r2SCAN+rVV10 run on a free-standing (112) film of 8 cation layers cut from tetragonal (P42/nmc) HfO2, indexed on a 3.6 × 3.6 × 5.2 Å cell, with 3 × (O added as a peroxide) on each face per 36 Å² cell (remark: not checked against measurements; it may have no barrier to the lower form; only metastable) finished: layer-averaged bond length for cation layer 1 (layer 1 outermost, both faces averaged) = 2.133 Å, layer-averaged bond length for cation layer 2 (layer 1 outermost, both faces averaged) = 2.115 Å, layer-averaged bond length for cation layer 3 (layer 1 outermost, both faces averaged) = 2.171 Å, layer-averaged bond length for cation layer 4 (layer 1 outermost, both faces averaged) = 2.129 Å
r2SCAN+rVV10 run on a free-standing (001) film of 2 cation layers cut from polar orthorhombic (Pca21) ZrO2, polar axis c, in-plane lattice relaxed, with areas as cut, bare, faces named by its polarization as cut (remark: not checked against measurements; the film left that phase as it relaxed, and what it became depends on the search) finished: mean nearest-neighbor cation–anion distance in cation layer 1 from the polarization's positive face = 2.057 Å, mean nearest-neighbor cation–anion distance in cation layer 2 from the polarization's positive face = 2.057 Å